{"compound": "orthorhombic Si2N2O", "space_group": "Cmc21", "system": "Si vacancy, total magnetic moment 1 μB for q = -1 and 0 μB for q = -2, metastable configuration at q = -2", "method": "HSE06", "remark": "one charge is never the lowest (negative U); such values missed their lab check", "PL FWHM (0 K, electron capture, initial charge -1) [eV]": 0.72}
{"compound": "MgO", "system": "S replacing O, charge q = 0, n_def = 1×10²⁰ cm⁻³", "method": "HSE06 (partly with r2SCAN force constants) + T-matrix and Boltzmann transport", "remark": "the same calculation in r2SCAN missed its lab check", "κ_lat at 300 K with the defects modeled as pure mass disorder [W m-1 K-1]": 52.2, "phonon thermal conductivity at 300 K with defect-induced force-constant changes but no mass difference [W m-1 K-1]": 43.2}